Calculated properties

DFT-r2SCAN gives KSmP4O12 (space group C2/c) an electrons per atom (filled shells, K 3p) of 6.0, a band centre from the valence band top (filled shells, K 3p) of -11.10 eV, an electrons per atom (filled shells, Sm 5d) of 1.1, a band centre from the valence band top (filled shells, Sm 5d) of -3.61 eV, an electrons per atom (filled shells, P 3p) of 1.1 and a band centre from the valence band top (filled shells, P 3p) of -5.73 eV.
DFT-r2SCAN gives huntite-type ErAl3(BO3)4 an electrons per atom (filled shells, Er 5d) of 1.1, a band centre from the valence band top (filled shells, Er 5d) of -3.16 eV, an electrons per atom (filled shells, Al 3p) of 0.7, a band centre from the valence band top (filled shells, Al 3p) of -4.46 eV, an electrons per atom (filled shells, B 2p) of 1.0 and a band centre from the valence band top (filled shells, B 2p) of -4.72 eV.